Simulation summary

Sc₁₂Co₆Al in Im-3, (100) surface plane by r²SCAN → γ_surf 1.5 J/m2
Ni5B3 in I4/mcm, (114) surface, no spin by r²SCAN → γ_surf 2.3 J/m2